PBEsol on HSE06 geometries predicts that F on O's site in monoclinic ZrO2 [P21/c] (charge 0, spin 1/2, on the O site with 3 Zr at a mean 2.09 Å, about C1 symmetry, nucleus: Zr with 7 O at 2.06 to 2.29 Å, 5.73 Å from the atom with the most spin) (remark: not checked against measurements) has a ⁹¹Zr quadrupole coupling constant C_Q of -23.8 MHz.